Computed values

r²SCAN+D3(BJ) gives a 2D sheet of MoReS3Se (Cm) (2 layers) (remark: doubtful) a work function of 4.27 eV. PBEsol gives CsCl-type AuTm(110) surface (7.5 Å film) a work function of 3.13 eV.